First-principles data

We ran r2SCAN on CaLaPdSi2 in C2/m and found that its Ca 3d contribution to N(E_F) in states per eV per Ca atom is 0.27, its La 5d contribution to N(E_F) in states per eV per La atom is 0.58, its La 4f contribution to N(E_F) in states per eV per La atom is 0.075, its Pd 4d contribution to N(E_F) in states per eV per Pd atom is 0.24 and its Si 3p contribution to N(E_F) in states per eV per Si atom is 0.50.

When ZnBi2Ba3O9 in P-3m1 is calculated with r2SCAN, the C_abs/V of a small sphere in water (400–700 nm) is 6.7 μm²/μm³ and the C_abs/V of a small sphere in water (700–1350 nm) is 4.4 μm²/μm³.

We ran r2SCAN + spin-orbit coupling on Ra3Ti2S7 in I4/mmm and found that its SOC-corrected r2SCAN band gap is 0.15 eV.

When Cu2Fe3TiP6O24 in P1 is calculated with r2SCAN+U, the NN P–O separation is 1.50 angstrom, the NN Ti–O separation is 1.86 angstrom, the NN Fe–O separation is 1.88 angstrom and the NN Cu–O separation is 2.01 angstrom.

We ran r2SCAN on BaAuF6 in P-1 and found that its stiffness coefficient c45 is 2.1 GPa, its stiffness coefficient c46 is 3.0 GPa and its stiffness coefficient c56 is 8.1 GPa.

When Y8GaAs3Se4 in R-3m is calculated with r2SCAN, the plasma energy is 3.43 eV, the root-mean-square Fermi velocity is 6.72 ×10⁵ m/s, the figure of merit ρ_0λ is 28.1 ×10⁻¹⁶ Ω m², the lowest plasma frequency ω_p is 3.36 eV, the max. plasma freq. is 3.47 eV and the product of resistivity and electron mean free path along the most favourable axis is 27.6 ×10⁻¹⁶ Ω m².

We ran r2SCAN+rVV10 on Cd2SrCs3Cl9 in P-3m1 and found that its ab-plane hole mass is 1.3 m₀ and its c-axis hole mass m_h,c is 1.9 m₀.

We ran r2SCAN on PdNi2Te4 in Fd-3m and found that its net magnetization is 0.030 T and its P(E_F) is 12 %.